First-principles data

Crystal; Space group; Theory; Directionally averaged hole effective mass (harmonic mean) [m_e]
3R-MoSSe; R3m; PBE+D3(BJ); 0.763